At the AM05 level, S_{P} (next to 3 Al and 1 Ga) in GaAl2PSb2 [P3m1, trigonal] (1 out of 6) shows a computed energy separation between the highest filled and lowest empty states of 0.000 eV. According to rev-vdW-DF2, neutral v_{As} (site 1 of 2) in ordered AlAs0.5Sb0.5 [P3m1, trigonal] (periodic cell with 32 atoms) (remark: doubtful: the moment doesn't fit the electron count, so bands are partly filled on this k-mesh) has a computed energy separation between the highest filled and lowest empty states of 0.000 eV. According to DD-r2SCANH, Ag substituting for Be in BeHgS2 [I-42d] (1 in 8) has a computed energy separation between the highest filled and lowest empty states of 0.000 eV. According to HSE06, neutral v_{Ge} (site 9 of 12) in SnGe12Si [R3m, rhombohedral] (periodic cell with 42 atoms) has a computed energy separation between the highest filled and lowest empty states of 0.000 eV. At the PBEsol level, P_{O} (next to 4 Sc) in scandium dioxide [C2/m, monoclinic] (1 out of 16) shows a computed energy separation between the highest filled and lowest empty states of 0.588 eV. At the HSE06 level, Zr2Co12GaSi6 [Pm, monoclinic] (close dopant pair) shows a computed energy separation between the highest filled and lowest empty states of 0.000 eV. According to PBEsol, Fe_{Cu} in stannite Cu2CdSiTe4 [I-42m, tetragonal] (1 out of 8) has a computed energy separation between the highest filled and lowest empty states of 0.000 eV. According to HSE06, neutral O_{i} in SrCoO6At [P312, trigonal] (periodic cell with 27 atoms) has a computed energy separation between the highest filled and lowest empty states of 1.755 eV and a net magnetic moment of the simulation cell (spin only) of 2 μ_B. At the LDA level, Ni substituting for Ga in TlSe-type InGaTe2 [I4/mcm] (1 in 8) (remark: doubtful: the moment doesn't fit the electron count, so bands are partly filled on this k-mesh) shows a computed energy separation between the highest filled and lowest empty states of 0.000 eV. At the PBEsol level, Se substituting for Sb in Ba2HgSbBi [Cmc21] (1 in 6) shows a computed energy separation between the highest filled and lowest empty states of 0.000 eV. According to HSE06, I_{Se} (next to 1 Sb and 2 Y) in K2YSbSe4 [P2/m, monoclinic] (1 out of 16) has a computed energy separation between the highest filled and lowest empty states of 0.000 eV. At the LDA level, Fe substituting for Sn in Sn2TiO4 [P42/mbc] (1 in 8) shows a computed energy separation between the highest filled and lowest empty states of 0.310 eV. According to PBEsol, Hf3Sn2S2Se8 [P-3m1, trigonal] has a computed energy separation between the highest filled and lowest empty states of 0.150 eV. According to HSE06, a neutral K vacancy (6-fold site) in K3CrH6 [Fm-3m] (40-atom cell) has a computed energy separation between the highest filled and lowest empty states of 1.378 eV, a net magnetic moment of the simulation cell (spin only) of 11 μ_B and a largest on-site spin moment of 2.362 μ_B. According to HSE06, a neutral Li interstitial in CoBiAsO5 [P-1] (32-atom cell) has a computed energy separation between the highest filled and lowest empty states of 0.735 eV, a net magnetic moment of the simulation cell (spin only) of 11 μ_B and a largest on-site spin moment of 2.685 μ_B. According to SCAN, a neutral Ga interstitial in In5GaAs3Sb3 [Cm] (36-atom cell) has a computed energy separation between the highest filled and lowest empty states of 0.000 eV. At the HSE06 level, stannite Cu2CdGeSe4 [I-42m] shows a computed energy separation between the highest filled and lowest empty states of 0.863 eV. At the HSE06 level, neutral v_{In} (site 2 of 3) in ordered InP0.6Sb0.4 [C2, monoclinic] (periodic cell with 30 atoms) shows a computed energy separation between the highest filled and lowest empty states of 0.000 eV. At the AM05 level, Pb4SnSe2Te3 [Fmm2, orthorhombic] shows a computed energy separation between the highest filled and lowest empty states of 0.085 eV. At the rVV10 level, PoSbBr [P3m1, trigonal] shows a computed energy separation between the highest filled and lowest empty states of 0.164 eV. According to HSE06, neutral v_{Au} (10-fold site) in Rb7Au5O2 [Immm, orthorhombic] (periodic cell with 28 atoms) (remark: doubtful: a label or description may not fit the structure that was computed) has a computed energy separation between the highest filled and lowest empty states of 0.000 eV. According to HSE06, a neutral H vacancy in Rb2ZnAsH [P21/m] (30-atom cell) has a computed energy separation between the highest filled and lowest empty states of 0.797 eV, a net magnetic moment of the simulation cell (spin only) of 1 μ_B and a largest on-site spin moment of 0.080 μ_B. According to HSEsol, Mg substituting for Ge (4-fold site) in titanite-type CaGe2O5 [C2/c] (12.5% Mg) has a computed energy separation between the highest filled and lowest empty states of 2.267 eV, a net magnetic moment of the simulation cell (spin only) of 2 μ_B and a largest on-site spin moment of 0.552 μ_B. At the PBEsol level, Be substituting for Ga in SC16 GaAs [Pa-3] (1 in 32) shows a computed energy separation between the highest filled and lowest empty states of 0.000 eV. At the PBEsol level, neutral v_{Sn} in ordered Si0.5Ge0.25Sn0.25 [Pmm2, orthorhombic] (32-atom supercell at +1.5% (001) epitaxial strain, {001} in tetragonal indexing) shows a computed energy separation between the highest filled and lowest empty states of 0.000 eV. According to PBEsol, S_{Sb} (site 4 of 4) in Ga3Al5As4Sb4 [R3m, rhombohedral] (1 out of 12) (remark: doubtful: it relaxed to a cell whose proportions differ from the given one's by over 8%) has a computed energy separation between the highest filled and lowest empty states of 0.000 eV. At the DD-RSH-CAM level, P_{O} (next to 2 Hf, 1 Mg and 1 Zn) in MgZnHfO4 [Imma, orthorhombic] (1 out of 16) shows a computed energy separation between the highest filled and lowest empty states of 2.552 eV, a net magnetic moment of the simulation cell (spin only) of 1 μ_B and a largest on-site spin moment of 0.358 μ_B. According to WC, Br substituting for Cl (next to 1 Co) in Cs3CoCl5 [I4/mcm] (1 in 20) has a computed energy separation between the highest filled and lowest empty states of 0.838 eV. According to BEEF-vdW, Sn substituting for Te in hexagonal GaTe [P63/mmc] (1 in 16) has a computed energy separation between the highest filled and lowest empty states of 0.096 eV. According to HSE06, Pt_{Ta} in tantalum arsenide [I41md, tetragonal] (1 out of 18) has a computed energy separation between the highest filled and lowest empty states of 0.000 eV. At the r2SCAN+D3(BJ)-ATM level, TiSe5 [Cmcm] (remark: doubtful: the k-points may have missed a band edge, or a crossing of bands) shows a computed energy separation between the highest filled and lowest empty states of 0.021 eV. At the PBEsol level, N_{O} (next to 4 In) in ordered In1.5Al0.5O3 [P-6m2, hexagonal] (1 out of 18) shows a computed energy separation between the highest filled and lowest empty states of 0.000 eV.